ordered Hf0.25Ti0.75O2 [I-42m]
functional: DFT (PBEsol)
remark: doubtful: the cell and its end members may not have kept one structure
ΔH_mix relative to HfO2 (P42/nmc) and TiO2 (P42/nmc): -9.873 meV per atom